Simulation summary

We ran r²SCAN on A15 Ta3Au (Pm-3n) (+0.5% biaxial strain in the (001) plane) and found that its lowest zone-centre optic mode frequency (negative when imaginary) is 74.08 1/cm.